Q: What does DFT-LDA give for the (010) face of MoAl₂ in Cmmm, No. 65 (thickness t = 12.1 Å) (remark: doubtful: it includes the strain energy of another functional's geometry)?
A: The surface energy is 2.19 J/m2.

Q: What does GGA-PBE give for the (0001) face of Au₂Cu in P3̄m1, No. 164 (thickness t = 20.1 Å)?
A: The surface energy is 0.55 J/m2.

Task: estimate the r²SCAN result for the (010) face of ZnAsS in Pnma, No. 62 (thickness t = 7.4 Å).
Answer: surface energy 0.46 J/m2

Q: What does r2SCAN+rVV10 give for the (112̄0) face of NaMoSO in R3m, No. 160 (thickness t = 6.1 Å) (remark: doubtful: it includes the strain energy of another functional's geometry)?
A: The surface energy is 0.45 J/m2.

Task: estimate the DFT-LDA result for the (010) surface of NaNO2 in Imm2 (10.8 Å film).
Answer: surface energy 0.53 J/m2

Task: estimate the r²SCAN result for the (10-11) surface of Ni3S2 in R32 (12.2 Å film) (remark: doubtful: it includes the strain energy of another functional's geometry).
Answer: surface energy 0.82 J/m2

Task: estimate the PBE+D3(BJ) result for the (10-10) surface of Cu2InAlO4 in P-3m1 (8.0 Å film) (remark: doubtful: it includes the strain energy of another functional's geometry).
Answer: surface energy 0.92 J/m2

Q: What does r²SCAN give for the (101̄0) face of YRe₂ in P6₃/mmc, No. 194 (thickness t = 4.7 Å) (remark: doubtful: it includes the strain energy of another functional's geometry)?
A: The surface energy is 2.19 J/m2.